We ran r²SCAN on a (111)-oriented surface of Y-Pd-Cu compound YPdCu (Pmma, orthorhombic) and found that its E_vac − E_F is 3.6 eV.

When a (11-20)-oriented surface of Fe3AlC (iron aluminum carbide) (R-3m, rhombohedral) is calculated with r²SCAN, the surface energy is 2.3 J m-2.

We ran the study of a defect (r2SCAN+rVV10, against HSE06's band edges) on the Ni_i defect in GaHgSbTe (R3m, rhombohedral) and found that its ΔH_f of the defect at E_F = E_VBM + E_g/2 in its most favorable growth limit is 1.79 eV and its interstitial formation energy at mid-gap (elemental reference) is 1.17 eV.

We ran r²SCAN on AgCdAsO4 (Fdd2) and found that its bulk modulus is 95 GPa.

When YNiGa3Ge (yttrium nickel gallium germanide) (I4mm, tetragonal) is calculated with r2SCAN+rVV10, the calculated bandgap energy is 0.0 eV.

We ran DD-r2SCANH with spin-orbit coupling on InAl2P3 (indium aluminum phosphide) (Cc, monoclinic) and found that its offset of the lowest direct gap above the band gap computed with DD-r²SCANH is 0.21 eV.

When a (010)-oriented surface of Cu2AgPS4 (Pmn2_1, orthorhombic) is calculated with HSE06, as a correction to r2SCAN+rVV10, the HSE06 ionization potential of the most stable surface is 5.90 eV and the electron affinity (EA) from the HSE06 hybrid functional is 3.26 eV.

When ordered Ba0.5Sr0.5O (R-3m, rhombohedral) is calculated with TASK, the TASK-calculated energy separation between the lowest direct gap and the fundamental gap is 0.00 eV.

We ran BEEF-vdW, on RPBE's structures on a (10-12)-oriented surface of Nd-Zn-Ga compound NdZnGa (P6_3mc, hexagonal) and found that its ΔE_ads of H* (DFT, BEEF-vdW) is -0.60 eV, its BEEF-vdW adsorption energy of CO is -1.06 eV and its BEEF-vdW adsorption energy difference E_ads(H) − E_ads(CO) is 0.45 eV.

When Mg3In2Se6 (magnesium indium selenide) (R-3m, rhombohedral) is calculated with r2SCANh, the calculated min. direct gap is 1.71 eV, the crystal density is 4.68 g cm⁻³ and the decomposition energy ΔE_d (compound minus competing phases) is 16 meV per atom.

We ran r²SCAN on HfMoGe (hafnium molybdenum germanide) (Pnma, orthorhombic) and found that its shear modulus of elasticity is 101 GPa and its elastic modulus is 258 GPa.

When wurtsalt ZrZnN2 (P3m1, trigonal) is calculated with r2SCANh, the ΔE_f is -1.1 eV/atom.